crystal	space group	system	theory	remark	substitutional energy [eV]
BaCu₂InS₄	I4̄2m, no. 121	Al_In defect, 1 of 4 replaced	HSE	-	-1.42
Pb2Sn4SSe5	P1	I substituting for Se (site 3 of 5), 1 in 10	r²SCAN	-	0.79
Ca2RhPt3	R-3m	Ir substituting for Pt, 1 in 12	r²SCAN	-	0.69
Nb₃Zn	Pm3̄n, no. 223	Hg_Zn defect, 1 of 8 replaced	r2SCAN+SOC	-	0.10
Si₇C₃Ge₄	P1, no. 1	Bi_Si defect (site 6 of 7), 1 of 14 replaced	mBEEF	doubtful: it includes the strain energy of another functional's geometry	1.87
Zr₃Ni₈Al	Cm, no. 8	Sc_Zr defect (next to 1 Al, 12 Ni and 3 Zr), 1 of 9 replaced	GGA-PBEsol	-	-0.14
Ti5C4N	R-3m	P substituting for N, 1 in 4	r²SCAN	-	3.48
ordered HgS₀.₂₅Se₀.₇₅	Pmm2, no. 25	As_Se defect (site 1 of 2), 1 of 12 replaced	GGA-PBEsol	-	1.07